Computed values

## VNi6Si (P4/mmm), neutral Ni-on-Si antisite, 32-atom cell, from the pure elements
r²SCAN results
formation energy E_f: 1.5 eV

## ordered W0.75Mo0.25 (Fm-3m), neutral Mo-on-W antisite defect (next to 4 Mo and 4 W), supercell size: 32 atoms, chemical potential limit: Mo-rich
GGA-PBEsol results
formation energy E_f: 0.0 eV